Simulation summary

| Crystal | Space group | System | Method | Remark | Result |
|---|---|---|---|---|---|
| tetragonal Pb₄CdS₄Te | I4/m | under uniaxial strain of -0.5% in the [100] direction | DFT (r2SCAN) | - | energy difference ΔE with respect to the unstrained lattice 0.177 meV atom⁻¹; uniaxial tensile stress (negative in compression) -0.369 GPa |
| 3R-CuGaO₂ | - | strained +3.38% in shear between [11̄00] and [0001] | PET-MAD-S 1.6 (machine-learned potential) | - | energy difference ΔE with respect to the unstrained lattice 1.346 meV atom⁻¹; σ_shear 1.178 GPa |
| triclinic C₁₈H₁₀Cl₂O₂S₂ | P1̄ | under uniaxial strain of -1.5% in the [100] direction | rVV10 | - | energy difference ΔE with respect to the unstrained lattice 0.165 meV atom⁻¹; uniaxial tensile stress (negative in compression) -0.219 GPa |
| monoclinic Pb₅ZnSe₆ | C2/m | under uniaxial strain of +3% in the [001] direction | PET-OMAD-S (machine-learned potential) | - | energy difference ΔE with respect to the unstrained lattice 3.065 meV atom⁻¹; uniaxial tensile stress (negative in compression) 1.209 GPa |
| α-N | Pa3̄ | strained +0.75% in shear between [001] and [110] | PET-MAD-S 1.6+D3(BJ) (machine-learned potential) | - | energy difference ΔE with respect to the unstrained lattice -0.688 meV atom⁻¹; σ_shear 0.002 GPa |
| tetragonal Mn₄FePtNi₄ | P4mm | -0.8% isotropic strain within the (001) plane | PET-OMat-S (machine-learned potential) | doubtful: it relaxed to a cell whose proportions differ from the given one's by over 8% | energy difference ΔE with respect to the unstrained lattice 0.039 meV atom⁻¹; mean in-plane stress (negative in compression) -0.083 GPa |
| rhombohedral Fe₅Co₂Ni | R3m | +3.6% isotropic strain within the (0001) plane | PET-OMat-S (machine-learned potential) | - | energy difference ΔE with respect to the unstrained lattice 32.67 meV atom⁻¹; mean in-plane stress (negative in compression) 12.13 GPa |
| VMnAl2 | P4/mmm | -1.5% biaxial strain in the (001) plane | SevenNet-0 (machine-learned potential) | - | energy difference ΔE with respect to the unstrained lattice 2.364 meV atom⁻¹; mean in-plane stress (negative in compression) -1.918 GPa |
| tetragonal CdHgOTe | P4̄ | -0.75% isotropic strain within the (001) plane | MACE-MPA-0+D3(BJ) (machine-learned potential) | - | energy difference ΔE with respect to the unstrained lattice 0.104 meV atom⁻¹; mean in-plane stress (negative in compression) -0.093 GPa |
| triclinic C₇H₆ClNO₄S | P1̄ | under uniaxial strain of -1.5% in the [001] direction, other dimensions fixed | PET-OMat-S+D3(BJ) (machine-learned potential) | - | energy difference ΔE with respect to the unstrained lattice 0.112 meV atom⁻¹; uniaxial tensile stress (negative in compression) -0.301 GPa |
| tetragonal TaNi₆Cd | P4/mmm | -2% isotropic strain within the (001) plane | SevenNet-l3i5 (machine-learned potential) | - | energy difference ΔE with respect to the unstrained lattice 7.923 meV atom⁻¹; mean in-plane stress (negative in compression) -5.246 GPa |
| orthorhombic CoPd₂ | Immm | +0.75% isotropic strain within the (001) plane | MEAM (force field) | - | energy difference ΔE with respect to the unstrained lattice 2.256 meV atom⁻¹; mean in-plane stress (negative in compression) 3.549 GPa |
| trigonal PbMoF₆ | P312 | under uniaxial strain of +3% in the [0001] direction | CHGNet 0.3.0 (machine-learned potential) | - | energy difference ΔE with respect to the unstrained lattice 1.023 meV atom⁻¹; uniaxial tensile stress (negative in compression) 0.608 GPa |
| orthorhombic ordered RbTa₀.₅Nb₀.₅O₃ | Imm2 | strained +3.38% in shear between [010] and [100] | PET-MAD-S 1.6 (machine-learned potential) | - | energy difference ΔE with respect to the unstrained lattice 4.755 meV atom⁻¹; σ_shear 3.316 GPa |
| Hg5Se4Te | R3m | -1.5% biaxial strain in the (0001) plane | Stillinger-Weber (force field) | - | energy difference ΔE with respect to the unstrained lattice 3.172 meV atom⁻¹; mean in-plane stress (negative in compression) -1.164 GPa |
| chalcopyrite AgAlSe₂ | - | +1% isotropic strain within the (001) plane | AM05 | - | energy difference ΔE with respect to the unstrained lattice 0.826 meV atom⁻¹; mean in-plane stress (negative in compression) 0.548 GPa |